Computed values

BaPbSi2O6 [Cmcm] was studied in r2SCAN+rVV10, where its density equals 5.35 g/cm³, its energy above competing phases equals -20 meV/atom and its cohesive energy equals 6.07 eV/atom.
Within r2SCAN meta-GGA, tetragonal Mn2Fe [I4/mmm, No. 139] is found to have a density of 6.78 g/cm³, an energy above competing phases of 78 meV/atom, a cohesive energy of 3.63 eV/atom and a states at Fermi level of 0.54 per eV per atom.
orthorhombic UMoO5 [Pcca, No. 54] was studied in r2SCAN+U, where its density equals 7.02 g/cm³ and its energy above competing phases equals -17 meV/atom.
Ni2AlSi [P21] was studied in r2SCAN meta-GGA, where its density equals 6.25 g/cm³, its energy above competing phases equals 12 meV/atom, its cohesive energy equals 4.96 eV/atom and its states at Fermi level equals 0.36 per eV per atom.